formula & space group & system & theory & calculated energy gap [eV] \\
\hline
InAlPAs & Pmm2 & uniaxial strain ∥ [001]: -0.75% & M05 & 2.49 \\